DFT results

compound	symmetry	experimental value	method	remark	result
Zr4Fe3Ru	P4/mmm	-	r²SCAN	metallic, and in good metals electrons carry most of the heat	B/G ratio 2.18; longitudinal wave speed cL 5.39 km/s; shear wave velocity 2.88 km/s; mean sound velocity vm 3.22 km/s; Debye characteristic temperature 376 K; minimum phonon thermal conductivity 0.96 W/(m·K)
Ni7GaSb2As2	#139	-	r²SCAN	metallic, and in good metals electrons carry most of the heat	B/G ratio 2.28; longitudinal wave speed cL 5.05 km/s; shear wave velocity 2.66 km/s; mean sound velocity vm 2.97 km/s; Debye characteristic temperature 357 K; minimum phonon thermal conductivity 0.94 W/(m·K)
Y2Ni3AuGa4	#115	-	r²SCAN	-	saturation magnetic polarisation Js 0.036 T; Fermi-level spin polarization -2 %
La8ZnGa2	#12	-	r²SCAN	-	size of the Ga NMR quadrupolar coupling CQ 7.93 MHz; frequency of the uppermost Ga NQR line 4.00 MHz
cesium trifluoride (CsF3)	#166	-	r²SCAN	-	average Bader volume of Cs 33.7 Å³; average Bader volume of F 14.4 Å³
Ca3Pd4Sb4	#71	-	r²SCAN	-	orbital-resolved DOS at EF for Ca 3d (eV⁻¹ per Ca atom) 0.23; orbital-resolved DOS at EF for Pd 4d (eV⁻¹ per Pd atom) 0.31; orbital-resolved DOS at EF for Sb 5s (eV⁻¹ per Sb atom) 0.022; orbital-resolved DOS at EF for Sb 5p (eV⁻¹ per Sb atom) 0.44
CaPdAs	#187	-	r²SCAN	-	Fermi-level density of states 0.42 per eV per atom
Al2AmCl8	P2/c	-	r2SCAN+rVV10 shifted to the HSE06 gap	-	refractive index at 589 nm in a direction 3° from the a axis 1.73; refractive index at 589 nm nearly normal to the ab plane 1.76; refractive index nb at 589 nm 1.76
Mg2Pd8Al	#12	-	r²SCAN	-	spectral reflectance R(λ) at 450 nm 55 %; spectral reflectance R(λ) at 550 nm 59 %; spectral reflectance R(λ) at 633 nm 62 %; spectral reflectance R(λ) at 650 nm 62 %
K2Sn(OH)6	R-3	density = 3.197 g/cm³ (trigonal)	r²SCAN	-	E_above_hull 0.0 meV atom⁻¹; cohesive energy 3.85 eV per atom; volumetric mass density 3.18 g/cm^3; E_form (SOC) -1.450 eV per atom
LaMgIr	#189	-	r²SCAN	-	volume 22.5 Å³ per atom
Y3Pd2AgIn3	#189	-	r²SCAN	-	orbital-resolved DOS at EF for Y 4d (eV⁻¹ per Y atom) 0.76; orbital-resolved DOS at EF for Pd 4d (eV⁻¹ per Pd atom) 0.12; orbital-resolved DOS at EF for Ag 4d (eV⁻¹ per Ag atom) 0.042; orbital-resolved DOS at EF for In 5s (eV⁻¹ per In atom) 0.028; orbital-resolved DOS at EF for In 5p (eV⁻¹ per In atom) 0.46